DFT results

compound; case; functional; remark; highest filled level relative to the polar Pca21 film's (aligned at the anions) [eV]; lowest empty level relative to the polar Pca21 film's (aligned at the anions) [eV]
vacancy-compensated Be-doped ZrO2 in the antipolar Pbca structure, 3.12% Be on cation sites, 1.56% V_O on O sites; clamped to the polar phase's (111) plane at +2% biaxial strain, in its own lowest orientation, one quasi-random Zr31BeO63 cell; HSE06 on r2SCAN+rVV10 geometries; not checked against measurements; -0.06; -0.11